Calculated properties

Task: estimate the transition-state theory on r²SCAN+rVV10 result for the reaction O-H* + Ru(EtCp)2 → O-Ru(EtCp)* + EtCpH (Ru(EtCp)2 = bis(ethylcyclopentadienyl)ruthenium) at a full inhibitor layer of dichlorodimethylsilane (bound by SiMe2Cl2 + H* → SiC2H6Cl* + HCl; 2.8 per nm²), less one molecule per cell, on amorphous SiO2 film surface with an areal OH density of 4.1/nm² (supercell area 1.45 nm², p_gas = 10 Pa) (remark: not checked against measurements; one patch of a glass that a learned potential made; the slab has a lower form; with estimated vibrations).
Answer: log₁₀ of the net reaction rate per surface site (s⁻¹) at 150 °C, side reactions ignored -24.2, log₁₀ of the net reaction rate per surface site (s⁻¹) at 250 °C, side reactions ignored -20.2 and log₁₀ of the net reaction rate per surface site (s⁻¹) at 350 °C, side reactions ignored -17.5

Q: What does transition-state theory on optB88-vdW//r²SCAN+rVV10 give for the reaction Mo(CO)6 → MoC6O6(NH2)* (in which the surface's Si-N bond parts, with what it took from the surface in brackets) at a full inhibitor layer of acetic acid (bound by AcOH + NH2* → C2H3O2* + NH3; 4.3 per nm²), less one molecule per cell, on amorphous Si3N4 with surface densities of 4.3 NH2 and 4.3 NH per nm² (supercell area 1.16 nm², p_gas = 10 Pa) (remark: not checked against measurements; its edge-sharing tetrahedra may be unusually reactive; one patch of a glass that a learned potential made; the slab has a lower form; with estimated vibrations)?
A: The log₁₀ of the net reaction rate per surface site (s⁻¹) at 150 °C, side reactions ignored is -11.7, the log₁₀ of the net reaction rate per surface site (s⁻¹) at 250 °C, side reactions ignored is -9.5 and the log₁₀ of the net reaction rate per surface site (s⁻¹) at 350 °C, side reactions ignored is -8.2.